When C40 titanium disilicide in P6₂22, hexagonal (at a pressure of 1.5 GPa) is calculated with PBEsol+DMFT, the largest screened d-shell local moment in the paramagnetic phase is 0.052 μB, the max. instantaneous d moment is 1.637 μB and the quasiparticle mass enhancement is 1.094.